First-principles data

crystal  space group  system  theory  result
Al2Cu3Pt3  R-3m  -  PBEsol  near-Fermi-level density of states (DOS, window half-width ≈ 0.2 eV) 0.301 states/eV per atom
Co2TiZrSi4  Pm  +3% biaxial strain in the (100) plane  PBE  near-Fermi-level density of states (DOS, window half-width ≈ 0.2 eV) 0.548 states/eV per atom
FeNiB  Fmmm  +3% uniaxial strain along [001], other dimensions held  PBEsol  near-Fermi-level density of states (DOS, window half-width ≈ 0.2 eV) 0.836 states/eV per atom; near-EF spin polarization -4.68 %; maximum atom-resolved spin moment 1.689 Bohr magnetons; uniaxial stress σ (positive in tension) 12.09 GPa
HfNi2Si2  I4/mmm  -  MS2  near-Fermi-level density of states (DOS, window half-width ≈ 0.2 eV) 0.516 states/eV per atom